Computed values

Formula, Space group, Functional, Spectral extent of optical hyperbolicity [eV], Mean imaginary dielectric constant ε₂ due to interband transitions at wavelengths of 800 to 2500 nm
Ni4ZnIn, #12, DFT (r2SCAN), 0.00, 32
LiPd6Be5, #71, DFT (r2SCAN), 0.00, 26
ordered BaMg1.5Cd0.5, #194, DFT (r2SCAN), 0.00, 40
LaCu2Ga, #194, DFT (r2SCAN), 0.00, 31
La3Zn11, #71, DFT (r2SCAN), 0.00, 49
Ir2B, #194, DFT (r2SCAN), 0.00, 26
CuMnTe2, #115, r²SCAN+rVV10, 0.00, 5.9
CrIrAl5, P4/mmm, DFT (r2SCAN), 0.00, 28